First-principles data

GGA-PBE predicts that SrGeS₃ (R3m) (remark: doubtful: it includes the strain energy of another functional's geometry) has a formation energy from the elements of -0.54 eV atom⁻¹.
GGA-PBEsol gives Sc₅AlN₆ (C2/m) a formation energy from the elements of -1.92 eV atom⁻¹.